The reaction [C6H6N]* + HfCp(NMe2)3 → NMe2* + [C6H6N]Hf(C5H5)(NMe2)2 (HfCp(NMe2)3 = (cyclopentadienyl)tris(dimethylamido)hafnium) at a full inhibitor layer of aniline (bound by aniline → C6H6N* + ½ H2; 5.4 per nm²), less one molecule per cell, on clean Cu(111) (A = 1.48 nm², P = 10 Pa) was studied in transition-state theory on rev-vdW-DF2//r2SCAN+rVV10 (remark: not checked against measurements; a higher saddle may lie on the way; a surface atom is drawn up, over an unknown barrier; an inhibitor lifts off the surface, over an unknown barrier; from a constrained structure, not a true saddle; the true top may be higher; with estimated vibrations), where its log10 of the surface reaction rate constant relative to the adsorbed state, k in s⁻¹, T = 250 °C equals -13.2. Within transition-state theory on rev-vdW-DF2//r2SCAN+rVV10, the reaction H2 → H* + H* (with one H going to the surface's N) on bare TiN(100) (1.16 nm² cell, gas at 10 Pa) (remark: r2SCAN+rVV10 missed its lab check on barriers; with estimated vibrations) is found to have a log10 of the surface reaction rate constant relative to the adsorbed state, k in s⁻¹, T = 250 °C of 4.8. The reaction O-[C3H9Si]* + ZrCl4 → O-ZrCl3* + [C3H9Si]Cl at a full inhibitor layer of (dimethylamino)trimethylsilane (bound by SiMe3(NMe2) + H* → SiC3H9* + C2H7N; 2.8 per nm²) on amorphous SiO2 with 4.1 OH/nm² (A = 1.45 nm², P = 10 Pa) was studied in transition-state theory on HSE06-D3(BJ)//r2SCAN+rVV10 (remark: not checked against measurements; one patch of a glass that a learned potential made; the slab has a lower form; with estimated vibrations), where its log10 of the surface reaction rate constant relative to the adsorbed state, k in s⁻¹, T = 250 °C equals -5.6. Within transition-state theory on ωB97M-V//r2SCAN+rVV10, the reaction N-H* + Ru(tmm)(CO)3 → N-Ru(CO)3(tmm·H)* (Ru(tmm)(CO)3 = tricarbonyl(trimethylenemethane)ruthenium) at a full inhibitor layer of methanesulfonic acid (bound by MeSO3H + NH2* → CH3SO3* + NH3; 3.4 per nm²) on a-Si3N4 with an areal density of 4.3 per nm² for NH2 and 4.3 per nm² for NH (A = 1.16 nm², P = 10 Pa) (remark: not checked against measurements; a higher saddle may lie on the way; from a constrained structure, not a true saddle; its edge-sharing tetrahedra may be unusually reactive; one patch of a glass that a learned potential made; the slab has a lower form; the true top may be higher; with estimated vibrations) is found to have a log10 of the surface reaction rate constant relative to the adsorbed state, k in s⁻¹, T = 250 °C of -15.4. Within transition-state theory on optB88-vdW//r2SCAN+rVV10, the reaction [C5H14NSi]* + Ru(EtCp)2 → EtCp* + [C5H14NSi]Ru(EtCp)* (Ru(EtCp)2 = bis(ethylcyclopentadienyl)ruthenium) at a full inhibitor layer of (dimethylamino)trimethylsilane (bound by SiMe3(NMe2) → SiC5H14N* + ½ H2; 1.9 per nm²) on clean Ru(0001) (A = 1.57 nm², P = 10 Pa) (remark: not checked against measurements; from a constrained structure, not a true saddle; with estimated vibrations) is found to have a log10 of the surface reaction rate constant relative to the adsorbed state, k in s⁻¹, T = 250 °C of -32.2. The reaction SiMe2(NMe2)2 → SiMe2(NMe2)* + NMe2* (SiMe2(NMe2)2 = bis(dimethylamino)dimethylsilane) on amorphous Al2O3 with 7.2 OH/nm² (A = 1.11 nm², P = 10 Pa) was studied in transition-state theory on ωB97M-V//r2SCAN+rVV10 (remark: r2SCAN+rVV10 missed its lab check on sticking probabilities; one patch of a glass that a learned potential made; other bonds change too; the saddle covers only part of the step; the slab has a lower form; with estimated vibrations), where its log10 of the surface reaction rate constant relative to the adsorbed state, k in s⁻¹, T = 250 °C equals -5.1. Within transition-state theory on optB88-vdW//r2SCAN+rVV10, the reaction Hf(NEtMe)4 → HfC12H32N4(H)* (in which the surface's O-H bond parts, with what it took from the surface in brackets; Hf(NEtMe)4 = tetrakis(ethylmethylamido)hafnium) at a full inhibitor layer of acetylacetone (enol) (bound by Hacac + OH* → C5H7O2* + H2O; 3.3 per nm²), less one molecule per cell, on amorphous HfO2 with 6.7 OH per nm² (1.19 nm² cell, gas at 10 Pa) (remark: not checked against measurements; crowded by its periodic images; one patch of a glass that a learned potential made; with estimated vibrations) is found to have a log10 of the surface reaction rate constant relative to the adsorbed state, k in s⁻¹, T = 250 °C of -1.1. Within transition-state theory on optB88-vdW//r2SCAN+rVV10, the reaction MoOCl4 → MoOCl3* + Cl* at a full inhibitor layer of trimethoxy(propyl)silane (bound by Si(nPr)(OMe)3 → SiC5H13O2* + CH2O* + ½ H2; 2.0 per nm²), less one molecule per cell, on clean W(110) (A = 1.48 nm², P = 10 Pa) (remark: not checked against measurements; an unconfirmed saddle; other bonds change too; the reference layer relaxed to a lower form; with estimated vibrations) is found to have a log10 of the surface reaction rate constant relative to the adsorbed state, k in s⁻¹, T = 400 °C of 11.8. The reaction [C5H13O2Si]* + Ru(tmm)(CO)3 → [C5H13O2Si]Ru(tmm)(CO)2* + CO (Ru(tmm)(CO)3 = tricarbonyl(trimethylenemethane)ruthenium) at a full inhibitor layer of trimethoxy(propyl)silane (bound by Si(nPr)(OMe)3 + H* → SiC5H13O2* + CH4O; 1.6 per nm²) on amorphous Ta2O5 with 4.7 OH/nm² (A = 1.27 nm², P = 10 Pa) was studied in transition-state theory on HSE06-D3(BJ)//r2SCAN+rVV10 (remark: not checked against measurements; an unconfirmed saddle; one patch of a glass that a learned potential made; the slab has a lower form; with estimated vibrations), where its log10 of the surface reaction rate constant relative to the adsorbed state, k in s⁻¹, T = 250 °C equals -5.5. The reaction SnCl4 → SnCl3* + Cl* (opening one of the surface's Si-Si bonds) on Si(110):H with one Si–H bond per top-layer atom (A = 1.25 nm², P = 10 Pa) was studied in transition-state theory on optB88-vdW//r2SCAN+rVV10 (remark: r2SCAN+rVV10 missed its lab check on sticking probabilities; a lower path may exist; with estimated vibrations), where its log10 of the surface reaction rate constant relative to the adsorbed state, k in s⁻¹, T = 250 °C equals -7.6.